{"compound": "W", "space_group": "Im-3m, no. 229", "system": "ordered alloy with silver at a site fraction x = 1/16 on the tungsten sublattice, neutral W15Ag cell of symmetry Pm-3m, in tension along [100], other stresses relaxed", "method": "r2SCAN", "interatomic distance for the most elongated W–W neighbor pair under 0% tensile strain [Å]": 3.206, "interatomic distance for the most elongated W–W neighbor pair under 1% tensile strain [Å]": 3.242, "interatomic distance for the most elongated W–W neighbor pair under 2.5% tensile strain [Å]": 3.297, "interatomic distance for the most elongated W–W neighbor pair under 5% tensile strain [Å]": 3.391, "interatomic distance for the most elongated W–W neighbor pair under 7.5% tensile strain [Å]": 3.486, "interatomic distance for the most elongated W–W neighbor pair under 10% tensile strain [Å]": 3.583}